Calculated properties

| Formula | System | Theory | Remark | κph (T = 300 K, n_def = 1 × 10²¹ cm⁻³) [W m-1 K-1] |
|---|---|---|---|---|
| zinc-blende CSi | point defect Ca_Si, defect charge -1, spin moment 1 μB, phonon-electron scattering not included | r²SCAN + T-matrix and Boltzmann transport | this method missed its lab check on dopants that give free carriers; the defect's scattering is probably a little low; leaves out scattering by the defect's spin or reorientation; may not be converged in the phonon mesh; rough, as it's largely extrapolated to long waves | 88.1 |